DFT results

| Formula | Symmetry | System | measured | Method | Remark | Theoretical band gap Eg [eV] |
|---|---|---|---|---|---|---|
| SiO2 | C2221 | +4.5% uniaxial strain along [001] | unstrained SiO2 (amorphous, fused silica): band gap = 9.0 eV (298 K) | HSE | doubtful: the cell's symmetry or starting geometry may have kept it from a lower structure | 7.34 |